Computed values

[HSE12s] ordered W0.125Mo0.875 in #225: calculated energy band gap = 0.0 eV
[DFT-PBEsol] NiCoTa in #63: calculated energy band gap = 0.0 eV
[HSEsol] ordered OsSbTe0.5S0.5 in #2, uniaxial [010] strain of -3.6%, laterally clamped: calculated energy band gap = 1.3 eV
[LC-ωPBE] PF3 in #40, under biaxial strain of +0.75% in the (100) plane: calculated energy band gap = 13.1 eV
[vdW-DF] ordered Mg0.8Zn0.2Te in #166: calculated energy band gap = 0.0 eV
[DFT (LDA)] GaBiSO6 in #149: calculated energy band gap = 2.4 eV
[r2SCAN+D3(BJ)] TiS3 in #11, +1.5% shear, axes [010] and [001]: calculated energy band gap = 0.5 eV [expt.: unstrained TiS3 (P21/m): band gap 1.3 eV]
[TM] AuSnP in C2: calculated energy band gap = 0.0 eV